Calculated properties

When an interstitial Cd atom in OSG (SiCOH) with two methyl groups per three Si atoms (charge 0, mean over cells' lowest sites) is calculated with r2SCAN (remark: this method missed its lab check; the glass is a bond-switching model), the nearest-neighbour distance from Cd is 3.10 Å. We ran r2SCAN on an extra Cd atom in amorphous SiO2 (charge 0, mean over cells' lowest sites) (remark: this method missed its lab check; a learned potential made the glass) and found that its nearest-neighbour distance from Cd is 3.40 Å.